Crystal & Space group & System & Theory & Frequency below which heat is carried (50%) [cm-1] & Frequency below which heat is carried (90%) [cm-1] \\
\hline
LaCrS$_3$ & Pnma, #62 & evaluated at temperature T = 600 K & DFT (r2SCAN) & 62 & 171 \\
BaLa$_2$PtO$_5$ & P4/mbm, #127 & evaluated at temperature T = 300 K & DFT (r2SCAN) & 57 & 297 \\
Bi3ScS6 & P21/m & at 300 K & r²SCAN+rVV10 & 39 & 156 \\
Nb$_3$Te & Pm$\bar{3}$n, #223 & evaluated at temperature T = 600 K & DFT (r2SCAN) & 114 & 200 \\